We ran r2SCAN + spin-orbit coupling on BaGeSi (space group #198) and found that its spin-splitting energy ΔE (VB) is 22 meV and its spin-splitting energy ΔE (CB) is 7 meV. When Cs4KCuO2S (space group #123) is calculated with r2SCAN + spin-orbit coupling, the spin-splitting energy ΔE (VB) is 0.00 meV, the α (VB spin splitting) is 0.00 eV Å, the spin-splitting energy ΔE (CB) is 0.00 meV and the spin-splitting coefficient α for conduction electrons is 0.00 eV Å. We ran r2SCAN + spin-orbit coupling on hexagonal BaH2 and found that its spin-splitting energy ΔE (VB) is 0.00 meV, its α (VB spin splitting) is 0.00 eV Å, its spin-splitting energy ΔE (CB) is 0.00 meV and its spin-splitting coefficient α for conduction electrons is 0.00 eV Å. We ran r2SCAN + spin-orbit coupling on KPO2F2 (space group #62) and found that its spin-splitting energy ΔE (VB) is 0.00 meV, its α (VB spin splitting) is 0.00 eV Å, its spin-splitting energy ΔE (CB) is 0.00 meV and its spin-splitting coefficient α for conduction electrons is 0.00 eV Å. When C13H14O3 (space group #2) is calculated with r2SCAN + spin-orbit coupling, the spin-splitting energy ΔE (VB) is 0.00 meV, the α (VB spin splitting) is 0.00 eV Å, the spin-splitting energy ΔE (CB) is 0.00 meV and the spin-splitting coefficient α for conduction electrons is 0.00 eV Å. When IrPSeS3 (space group #12) is calculated with r2SCAN + spin-orbit coupling, the spin-splitting energy ΔE (VB) is 0.00 meV, the α (VB spin splitting) is 0.00 eV Å, the spin-splitting energy ΔE (CB) is 0.00 meV and the spin-splitting coefficient α for conduction electrons is 0.00 eV Å. When K2CaCd2S4 (space group C2/m) is calculated with r2SCAN + spin-orbit coupling, the spin-splitting energy ΔE (VB) is 0.00 meV, the α (VB spin splitting) is 0.00 eV Å, the spin-splitting energy ΔE (CB) is 0.00 meV and the spin-splitting coefficient α for conduction electrons is 0.00 eV Å. When Ba2GeSb4S10 (space group #135) is calculated with r2SCAN + spin-orbit coupling, the spin-splitting energy ΔE (VB) is 0.00 meV, the α (VB spin splitting) is 0.00 eV Å, the spin-splitting energy ΔE (CB) is 0.00 meV and the spin-splitting coefficient α for conduction electrons is 0.00 eV Å. When KBa2P5 (space group #36) is calculated with r2SCAN + spin-orbit coupling, the spin-splitting energy ΔE (VB) is 0.00 meV and the spin-splitting energy ΔE (CB) is 4 meV. We ran r2SCAN + spin-orbit coupling on K2BaCaCl6 (space group #14) and found that its spin-splitting energy ΔE (VB) is 0.00 meV, its α (VB spin splitting) is 0.00 eV Å, its spin-splitting energy ΔE (CB) is 0.00 meV and its spin-splitting coefficient α for conduction electrons is 0.00 eV Å. We ran r2SCAN + spin-orbit coupling on CaC2 (space group #71) and found that its spin-splitting energy ΔE (VB) is 0.00 meV, its α (VB spin splitting) is 0.00 eV Å, its spin-splitting energy ΔE (CB) is 0.00 meV and its spin-splitting coefficient α for conduction electrons is 0.00 eV Å. We ran r2SCAN + spin-orbit coupling on C15H19NO3 (space group #4) and found that its spin-splitting energy ΔE (VB) is 0.00 meV and its spin-splitting energy ΔE (CB) is 0.00 meV. We ran r2SCAN + spin-orbit coupling on SrCe(AsO4)2 (space group #82) and found that its spin-splitting energy ΔE (VB) is 0.00 meV and its spin-splitting energy ΔE (CB) is 49 meV. When C14H16N6O2 (space group Cc) is calculated with r2SCAN + spin-orbit coupling, the spin-splitting energy ΔE (VB) is 0.00 meV and the spin-splitting energy ΔE (CB) is 0.00 meV. We ran r2SCAN + spin-orbit coupling on C14H15AlBCl4NO2 (space group #2) and found that its spin-splitting energy ΔE (VB) is 0.00 meV, its α (VB spin splitting) is 0.00 eV Å, its spin-splitting energy ΔE (CB) is 0.00 meV and its spin-splitting coefficient α for conduction electrons is 0.00 eV Å. We ran r2SCAN + spin-orbit coupling on NaLaCr2O8 (space group #119) and found that its spin-splitting energy ΔE (VB) is 0.00 meV and its spin-splitting energy ΔE (CB) is 0.00 meV. We ran r2SCAN + spin-orbit coupling on Lu2GeBr2 (space group #166) and found that its spin-splitting energy ΔE (VB) is 0.00 meV, its α (VB spin splitting) is 0.00 eV Å, its spin-splitting energy ΔE (CB) is 0.00 meV and its spin-splitting coefficient α for conduction electrons is 0.00 eV Å. When Cs3HSe2O8 (space group #15) is calculated with r2SCAN + spin-orbit coupling, the spin-splitting energy ΔE (VB) is 0.00 meV, the α (VB spin splitting) is 0.00 eV Å, the spin-splitting energy ΔE (CB) is 0.00 meV and the spin-splitting coefficient α for conduction electrons is 0.00 eV Å. When LaIrF6 (space group #163) is calculated with r2SCAN + spin-orbit coupling, the spin-splitting energy ΔE (VB) is 0.00 meV, the α (VB spin splitting) is 0.00 eV Å, the spin-splitting energy ΔE (CB) is 0.00 meV and the spin-splitting coefficient α for conduction electrons is 0.00 eV Å. When C14H11ClN2OS (space group #2) is calculated with r2SCAN + spin-orbit coupling, the spin-splitting energy ΔE (VB) is 0.00 meV, the α (VB spin splitting) is 0.00 eV Å, the spin-splitting energy ΔE (CB) is 0.00 meV and the spin-splitting coefficient α for conduction electrons is 0.00 eV Å. When RaHf(AsO4)2 (space group #12) is calculated with r2SCAN + spin-orbit coupling, the spin-splitting energy ΔE (VB) is 0.00 meV, the α (VB spin splitting) is 0.00 eV Å, the spin-splitting energy ΔE (CB) is 0.00 meV and the spin-splitting coefficient α for conduction electrons is 0.00 eV Å. We ran r2SCAN + spin-orbit coupling on Na2Sc2ZrS6 (space group #12) and found that its spin-splitting energy ΔE (VB) is 0.00 meV, its α (VB spin splitting) is 0.00 eV Å, its spin-splitting energy ΔE (CB) is 0.00 meV and its spin-splitting coefficient α for conduction electrons is 0.00 eV Å. When NaRaPS4 (space group #11) is calculated with r2SCAN + spin-orbit coupling, the spin-splitting energy ΔE (VB) is 0.00 meV, the α (VB spin splitting) is 0.00 eV Å, the spin-splitting energy ΔE (CB) is 0.00 meV and the spin-splitting coefficient α for conduction electrons is 0.00 eV Å. When LaYO2Te (space group I4mm) is calculated with r2SCAN + spin-orbit coupling, the spin-splitting energy ΔE (VB) is 0.00 meV, the spin-splitting energy ΔE (CB) is 11 meV and the spin-splitting coefficient α for conduction electrons is 0.15 eV Å.